Simulation summary

optB88-vdW//rev-vdW-DF2 predicts that the reaction CH3OH* → CH2OH* + H* on Ir(111) precovered with 1.9 acac per nm² (1.61 nm² cell, acac: acetylacetonate) (remark: the same calculation in rev-vdW-DF2 missed its lab check on clean surfaces' barriers; the clean surface's cell may differ in width) has a ΔΔE_TS (covered − clean, each vs. gas phase) of -0.19 eV.
optB88-vdW//rev-vdW-DF2 predicts that CH3CH2I* → C2H5* + I* on Ru(0001) precovered with 2.9 tmm nm⁻² (1.02 nm² cell, tmm: trimethylenemethane) (remark: the same calculation in rev-vdW-DF2 missed its lab check on clean surfaces' barriers; it binds differently on the clean surface) has a ΔΔE_TS (covered − clean, each vs. gas phase) of 1.95 eV.